Computed values

DFT (PBE) gives orthorhombic palladium monosilicide (+0.75% biaxial strain parallel to (001)) a d_max from Pd to its first coordination shell of 2.924 angstrom and a lattice strain Δd/d_0 of the (001) planes of -0.736 %.

DFT (PBE) gives PdNiSi2 (Pmc21) (-3% biaxial strain in the (100) plane) a d_max from Pd to its first coordination shell of 2.784 angstrom and a lattice strain Δd/d_0 of the (100) planes of 4.003 %.

DFT (PBEsol) gives Al₃Pd₅ (Pbam) (-1.5% biaxial strain parallel to (010)) a d_max from Pd to its first coordination shell of 3.035 angstrom and a lattice strain Δd/d_0 of the (010) planes of 1.411 %.

DFT (PBEsol) gives PdPtSe₄ (P2₁/c) (-2% biaxial strain parallel to (010)) a d_max from Pd to its first coordination shell of 2.440 angstrom and a lattice strain Δd/d_0 of the (010) planes of 0.545 %.

DFT (PBE) gives Nb₂Pd₃S₈ (Pbam) a d_max from Pd to its first coordination shell of 2.547 angstrom.

DFT (PBEsol) predicts that PdPt₃Si₄ (Pm) (-1% biaxial strain parallel to (010)) has a d_max from Pd to its first coordination shell of 2.878 angstrom and a lattice strain Δd/d_0 of the (010) planes of 1.308 %.

DFT (PBEsol) gives Ni₂PdPt (C2/m) (under uniaxial strain of +2% in the [100] direction) a d_max from Pd to its first coordination shell of 2.657 angstrom and a mean transverse normal strain of -0.541 %.

DFT (PBE) predicts that PtPd2Ni3Si3 (Pm) (+2% biaxial strain in the (001) plane) has a d_max from Pd to its first coordination shell of 2.978 angstrom and a lattice strain Δd/d_0 of the (001) planes of -2.585 %.

DFT (PBE) predicts that Co₂Ni₂PdPt₃ (Pmm2) (-3% biaxial strain parallel to (100)) has a d_max from Pd to its first coordination shell of 2.737 angstrom and a lattice strain Δd/d_0 of the (100) planes of 3.628 %.

DFT (PBE) gives NiPdPt₂ (Pmmm) (under uniaxial strain of -3.6% in the [010] direction) a d_max from Pd to its first coordination shell of 2.829 angstrom and a mean transverse normal strain of 1.574 %.

DFT (PBEsol) gives Fe₂Ni₂PdPt₃ (Pmm2) a d_max from Pd to its first coordination shell of 2.748 angstrom.

DFT (PBE) gives Ge₂NiPd (Pmn2₁) (+1.2% biaxial strain parallel to (001)) a d_max from Pd to its first coordination shell of 2.988 angstrom and a lattice strain Δd/d_0 of the (001) planes of -1.364 %.